Calculated properties

Crystal & Symmetry & Case & Theory & Remark & Result \\
\hline
In-Sn compound In2Sn7 & P-31m & +0.5% isotropic strain within the (0001) plane & TM & - & density of states N(E) averaged over approximately EF ± 0.2 eV 0.460 states/eV per atom \\
Ag-Sn compound Ag4Sn & C2/m & - & PET-MAD-S 1.6 (machine-learned potential) & doubtful & B0 76 GPa \\
Zr4N2O5 & I4cm & +2% (110) biaxial strain, out-of-plane dimension fixed & DFT (PBEsol) & - & static dielectric constant ε0 33.0 \\
GaAl3N4 (gallium aluminum nitride) & R3m & - & r2SCAN meta-GGA & - & B0 208 GPa \\
Rb-Na-Ag-Bi compound Rb3NaAg2Bi2 & Pm & - & r2SCAN meta-GGA & - & GH 6.31 GPa; VRH Young's modulus 16.78 GPa; isotropic Poisson ratio (VRH) 0.330; longitudinal wave velocity of the polycrystalline aggregate 2.201 km s⁻¹; S-wave velocity of the polycrystalline material 1.109 km s⁻¹ \\
Cs2WF5 (cesium tungsten fluoride) & P4/mmm & - & r2SCAN meta-GGA & - & volume per atom 22.3 Å3/atom \\
Ir-Ni-Cu-Au compound IrNi5CuAu & Immm & - & DFT (PBEsol) & - & formation enthalpy 0.09 eV atom⁻¹ \\
Mo2SnSe6 & Cm & -0.8% biaxial strain in the (001) plane & r2SCAN+D3(BJ) & - & density of states N(E) averaged over approximately EF ± 0.2 eV 0.281 states/eV per atom; E_strained − E_unstrained 0.976 meV/atom; average in-plane normal stress (+ tensile, − compressive) -0.735 GPa \\
Ni-Au-In compound Ni2AuIn & P4_2/mmc & - & MGGAC & - & density of states N(E) averaged over approximately EF ± 0.4 eV 0.596 states/eV per atom \\
Ti2MoCo6Al3 & P4/mmm & - & DFT (PBEsol) & - & a 2.829 angstrom; unit-cell parameter c 17.91 angstrom; mass per unit volume 7.255 g/cm³; nearest-neighbor distance averaged over all atoms 2.473 angstrom \\
LaZnAlGaGe & P4mm & - & DFT (PBEsol) & - & formation enthalpy -0.48 eV atom⁻¹ \\
C8H6ClN & P-1 & - & r2SCAN+D3(BJ) & - & volume per atom 11.1 Å3/atom \\
vanadium(II) selenide (VSe) & P6_3/mmc & +1.2% isotropic strain within the (10-10) plane & DFT-LDA & not the ground state & net magnetic moment μ 1.33 Bohr magnetons per atom \\
Ge2Al2S5 & P-3m1 & same cell size and shape as Ge2Ga2S5 & r2SCAN meta-GGA & - & calculated electronic band gap 0.00 eV \\
NiHgF6 (nickel mercury fluoride) & R-3 & - & r2SCAN meta-GGA & - & GH 14.80 GPa; VRH Young's modulus 39.69 GPa; C11 61.73 GPa; C12 22.21 GPa; C13 34.69 GPa \\
SnSb2Te4 & R-3m & +1.5% uniaxial deformation along [1-100] & GW (G0W0@r2SCAN) & doubtful & calculated electronic band gap 0.38 eV \\